Calculated properties

Compound	Case	Functional	Remark	Result
gas-phase reaction ZrEt4 + NH3 → ZrEt3(NH2) + C2H6	-	ωB97M-V//PBE0-D3(BJ)	not checked against measurements; the barrier from the reactants' complex may be much higher	single-step enthalpy barrier at 298 K from separated reactants 15.8 kJ/mol; one-step Gibbs free energy barrier at 298 K and 1 bar relative to the separated reactants 71 kJ/mol; one-step Gibbs free energy barrier at 500 K and 1 bar relative to the separated reactants 106 kJ/mol; one-step Gibbs free energy barrier at 700 K and 1 bar relative to the separated reactants 140 kJ/mol
bilayer of α-In2Se3-type Ga2S3 (fourfold side up) on α-In2Se3-type Ga2S3 (fourfold side down) sliding from AbBcA BcAaB to AbBcA CaBbC stacking	sites lettered from the bottom, anions in capitals	r2SCAN+rVV10	not checked against measurements; the shear stress is rough	peak interlayer shear stress (out of AbBcA BcAaB stacking) 343 MPa
isolated Cr⁰–Kr⁰ atom pair	lowest electronic state found	scalar-relativistic r2SCAN	-	HOMO eigenvalue at an interatomic distance of 0.6 Å -4.45 eV; HOMO eigenvalue at an interatomic distance of 0.7 Å -4.39 eV; HOMO eigenvalue at an interatomic distance of 0.8 Å -4.56 eV; HOMO eigenvalue at an interatomic distance of 0.9 Å -4.54 eV; HOMO eigenvalue at an interatomic distance of 1 Å -4.24 eV; HOMO eigenvalue at an interatomic distance of 1.1 Å -4.55 eV
methylated amorphous SiO2 (a model of SiOCH), with 2.8 Si-CH3 and 1.4 OH per nm²	reaction O-H* + AlCl3 → O-AlCl2* + HCl, 1.45 nm² cell, gas at 10 Pa	transition-state theory on ωB97M-V//r2SCAN+rVV10	r2SCAN+rVV10 missed its lab check on sticking probabilities; a lower path may exist; one patch of a glass that a learned potential made; the slab may have a lower form	Arrhenius activation energy for reaction from the adsorbed state (250 °C) 0.77 eV; log k (base 10, k in s⁻¹) for the surface reaction from the adsorbed state at 250 °C 5.4; log10 of the reverse rate constant in s⁻¹ at 250 °C 11.2; lg of the reactive collision probability at the surface at 250 °C 0.0